At the r2SCAN+rVV10 level, Al1 Ga1 N2 (1 0 0) in Pna2₁ shows a surface formation energy of 2.4 J/m^2.
At the r2SCAN+rVV10 level, the (116) surface of YPd5Al2 in I4/mmm shows a surface formation energy of 1.9 J/m^2.
At the r2SCAN+rVV10 level, the (001) surface of CuCdAuSiTe4 in I-4 shows a surface formation energy of 0.5 J/m^2.
At the DFT-r2SCAN level, C1 N1 Y4 (2 0 1) in C2/m shows a surface formation energy of 1.1 J/m^2.
According to r2SCAN+rVV10, Pb1 Si1 Te2 (1 1 1) in Pm has a surface formation energy of 0.3 J/m^2.
According to r2SCAN+rVV10, Ba1 Bi3 (1 1 0) in Pm3̄m has a surface formation energy of 0.5 J/m^2.
According to r2SCAN+rVV10, Pb3 Te4 (112̄3) in R3̄m has a surface formation energy of 0.3 J/m^2.
At the DFT-r2SCAN level, the (10-12) surface of C40 NbSi2 in P6222 shows a surface formation energy of 2.2 J/m^2.
According to DFT-r2SCAN, Ca2 Ni1 Pd2 (0 0 1) in Immm (spin polarization neglected) has a surface formation energy of 0.9 J/m^2.
According to DFT-r2SCAN, B2 C1 Pd2 Y1 (1 1 2) in I4/mmm has a surface formation energy of 1.3 J/m^2.
At the DFT-r2SCAN level, La2 Ni1 P2 (303̄8) in P6₃/mmc (spin polarization neglected) shows a surface formation energy of 1.1 J/m^2.
At the r2SCAN+rVV10 level, Cd1 Mg4 Te5 (1 3 0) in I4̄ shows a surface formation energy of 0.5 J/m^2.
According to r2SCAN+rVV10, As2 In1 Te4 (0001) in R3̄m has a surface formation energy of 0.2 J/m^2.
At the DFT-r2SCAN level, Ca1 Ga10 O16 (112̄0) in R3m shows a surface formation energy of 1.3 J/m^2.
At the DFT-r2SCAN level, the (11-23) surface of Zr3N in R-3c shows a surface formation energy of 1.8 J/m^2.
At the r2SCAN+rVV10 level, Cu1 Li3 S2 (1 1 2) in Ibam shows a surface formation energy of 0.6 J/m^2.